Simulation summary

r²SCAN predicts that an O atom (bonded to 1 In and 2 Ga at 1.84 to 2.10 Å) (the higher in coupling of 2 such) in amorphous In-Ga oxide (In:Ga = 1:5) (defect-free, quenched sample 2) (remark: such values missed their lab check; a learned potential made the glass) has a quadrupole coupling C_Q of ¹⁷O of 5.43 MHz and a field-gradient asymmetry η of 0.68.
ωB97M(2)//PBE0-D3(BJ) predicts that the gas-phase reaction AlMeCl2(C2H4) → AlMeCl2 + C2H4 (remark: this method missed its lab check) has a bond dissociation enthalpy at 298 K of 41.5 kJ/mol.
rev-vdW-DF2 on r2SCAN+rVV10 geometries predicts that one N2 molecule in amorphous ZrO2 (at one cell's lowest site, centred 2.21 Å from the nearest atom of the undisturbed glass, closest contact N to O 2.24 Å) (remark: not checked against measurements; a learned potential made the glass; for the intact gas, which may also react with the glass) has a solution energy (from the free gas, negative if bound) of 1.17 eV.
transition-state theory on optB88-vdW//r2SCAN+rVV10 gives the reaction C6H17N2Si* + NH3 → SiMe2(NMe2)2 + NH2* at a full inhibitor layer of bis(dimethylamino)dimethylsilane (bound by SiMe2(NMe2)2 → SiC6H17N2* + ½ H2; 1.9 per nm²) on bare Ru(0001) (1.57 nm² cell, gas at 10 Pa) (remark: r2SCAN+rVV10 missed its lab check on layers' densities and losses; the reference surface relaxed to a lower form) a Arrhenius activation energy of the reaction from the adsorbed state (250 °C) of 0.97 eV, a log10 of the rate constant of the reaction from the adsorbed state in s⁻¹ (250 °C) of 3.7, a log10 of the reverse rate constant in s⁻¹ (250 °C) of 3.9, a Arrhenius activation energy of desorption of the gaseous product (250 °C) of 0.99 eV, a log10 of the rate constant of desorption of the gaseous product in s⁻¹ (250 °C) of 11.7 and a log10 of the reaction probability per collision (250 °C) of -9.4.